Calculated properties

compound & space group & system & theory & remark & result & measured \\
\hline
Bi$_2$O$_2$IBr & Pmn2$_1$, orthorhombic & - & DFT-LDA & doubtful: it includes the strain energy of another functional's geometry & formation energy -1.28 eV per atom & - \\
(001) rocksalt PbTe surface & Fm-3m, cubic & 16.1 Å film & PET-OMat-S (machine-learned potential) & - & surface energy 0.14 J/m² & - \\
(100) TiIrO$_4$ surface & Cmmm, orthorhombic & 12.8 Å film & PBEsol+U & - & density of states within about 0.2 eV of the Fermi level 0.476 states/eV per atom & - \\
GeSb$_2$SeTe$_3$ & - & two-dimensional structure & DFT (PBE) & doubtful & ionization potential 5.67 eV & - \\
(110) Ti$_2$Cd surface & I4/mmm, tetragonal & 4.1 Å film & DFT (PBE) & - & density of states within about 0.2 eV of the Fermi level 1.677 states/eV per atom & - \\
NbTi$_3$O$_8$ & P2/m, monoclinic & neutral O-site vacancy (site 2 of 4), 24-atom cell & DFT (PBEsol) & - & mean outward shift of the defect site's first shell of neighbours 0.257 Å; largest shift of a host atom 0.349 Å & - \\
Pb$_2$ZrTiO$_6$ & Amm2, orthorhombic & - & DFT-LDA & - & mean electron effective mass 0.29 electron masses & - \\
(110) bcc In surface & - & 13.1 Å film & PET-OMat-S (machine-learned potential) & - & surface energy 0.27 J/m² & In (I4/mmm): mean surface energy = 0.63 J/m² (generally measured just below melting point) \\
BGa$_2$Al$_3$Sb$_6$ & Cm, monoclinic & - & HSE06@PBE & - & computed band gap 1.26 eV & - \\
(11-20) YScAlN$_3$ surface & P3m1, trigonal & 6.4 Å film & DFT-LDA & - & computed smallest direct gap 1.444 eV & - \\
(11-20) CaGaGeH surface & P3m1, trigonal & 8.3 Å film & DFT (PBE) & - & ionization potential 4.15 eV & - \\
Zr$_3$NbW$_2$N$_6$ & Cm, monoclinic & - & r2SCAN meta-GGA & - & formation energy -1.10 eV per atom & - \\